With LDA, we obtain for Rb2NaIrO6 (Fm-3m) (remark: doubtful: the gap is so narrow that the bands may be inverted) an effective mass of electrons of 0.81 m₀.
Calculations on rhombohedral BaSrAsBr (R3m, no. 160) with r²SCAN yield an effective mass of electrons of 0.63 m₀.
With SG4, we obtain for Zn2SnSe2S2 (C2) an effective mass of electrons of 0.17 m₀.
With PBEsol, we obtain for YBiO4 (P2/c) an effective mass of electrons of 0.34 m₀.
Calculations on rhombohedral Ca₃Nb₂O₈ (R-3m, no. 166) with vdW-DF2 yield an effective mass of electrons of 0.48 m₀.
With PBEsol, we obtain for trigonal YInW₂O₈ (P-3m1, no. 164) (remark: doubtful) an effective mass of electrons of 1.44 m₀.
Calculations on monoclinic ordered In₀.₅Al₀.₂₅Ga₀.₂₅S₀.₅Te₀.₅ (Pm, no. 6) with PBEsol (remark: doubtful) yield an effective mass of electrons of 0.20 m₀.
Calculations on AgMg2GaSe4 (I-42m) with BEEF-vdW yield an effective mass of electrons of 0.15 m₀.